First-principles data

compound & symmetry & system & experimental value & functional & remark & result \\
\hline
BaSnO₃ (barium tin oxide) & Imma & under uniaxial strain of +0.8% in the [001] direction & unstrained BaSnO3 (perovskite, Pm-3m): band gap = 3.1 eV & PBEsol & - & calculated bandgap 0.86 eV \\
LiCo2BiO4 & P4/nmm & - & - & PBE+U & - & heat of formation -1.50 eV per atom \\
Pb2ZrSnO6 & R3m & - & - & LDA & - & heat of formation -2.31 eV per atom \\
CsKWF₆ & F4̄3m & - & - & LDA & - & heat of formation -2.72 eV per atom \\
Pb₇GeO₈ & Cm & - & - & rev-vdW-DF2 & doubtful & hole conductivity effective mass (directional harmonic mean) 4.288 m0 \\
FeMn₃Zn₄ & P4/mmm & - & - & PET-OMat-S (machine-learned potential) & - & incompressibility 101 GPa \\
SrHfO₃ (strontium hafnate) & Cmcm & - & SrHfO3 (monoclinic): formation enthalpy = -1827 kJ/mol, or -3.787 eV/atom & LDA & doubtful: it includes the strain energy of another functional's geometry & heat of formation -3.71 eV per atom \\
PdIrAl₄ & P4/mmm & - & - & PET-OMat-S (machine-learned potential) & - & V/N 17.5 Å^3/atom \\
BaCl₂ (barium chloride) & Pnma & biaxial ε∥ = -2.25%, (100) plane & - & PBEsol+D3(BJ) & - & electron band mass 0.63 m0 \\
Hf3GeO8 & Pmmm & - & - & r²SCAN & - & V/N 11.7 Å^3/atom \\
HfSnO4 & Cm & - & - & r²SCAN & - & ε(0) 10.5 \\
LiMnSeTe & Cm & under uniaxial strain of -3% in the [100] direction & - & PBEsol & - & V/N 23.9 Å^3/atom \\
GaNbSe₄ & P2/m & biaxial ε∥ = +1.6%, (100) plane & - & PBE+D2 & - & calculated bandgap 0.00 eV \\
HgZnTe₂ & P4̄m2 & - & - & SCAN & - & V/N 31.0 Å^3/atom \\
Ag₆InSn & P4/mmm & - & - & LDA & - & incompressibility 116 GPa \\
27R-silicon carbide & - & +1.6% uniaxial deformation along [112̄0], cell otherwise fixed & unstrained SiC (4H, P63mc): hole mass = 1 m_e (300 K) & GFN1-xTB (tight binding) & - & hole conductivity effective mass (directional harmonic mean) 0.861 m0 \\